- 180°-twisted SnS<sub>2</sub> bilayer with AbC AcB stacking, P<sub>⊥</sub> = 2 GPa, sites bottom → top, anions uppercase: rev-vdW-DF2 (remark: not checked against measurements; sensitive to the choice of valence shells) spacing of the atomic planes bounding the van der Waals gap 2.660 Å